Simulation summary

Formula; Space group; Case; Theory; Remark; Result; experiment
(010)-oriented WGeSi surface; No. 8; film thickness 6.9 Å; r2SCAN; doubtful: it includes the strain energy of another functional's geometry; surface energy 2.09 J/m2; -
ordered Hf₀.₅Zr₀.₅N; No. 141; -; LDA; doubtful: it includes the strain energy of another functional's geometry; energy of formation -2.20 eV/atom; -
CsReN₂F₂; No. 15; -; PET-MAD-S 1.6 (machine-learned potential); -; lowest optical phonon at the zone centre (negative if imaginary) -89.70 cm⁻¹; -
ordered InAs₀.₆Sb₀.₄; No. 119; -; r2SCAN; -; energy of formation -0.31 eV/atom; -
ordered W₀.₅Mo₀.₅S₂; No. 6; -; PBE+D3(BJ); -; mean spacing of the layers 6.008 Å; -
Sb₂Se₃ (antimony selenide); -; atomically thin sheet; PBEsol; -; ionization energy 5.13 eV; -
Fe3Co2; Fmmm; -; EAM (force field); -; bulk modulus 184 GPa; -
GeSb₂Te₄ (GST124); No. 166; -; r2SCAN; -; "lattice constant a 4.294 Å; lattice constant c 39.26 Å"; a = 4.24, c = 41.125 Å (stable, layered)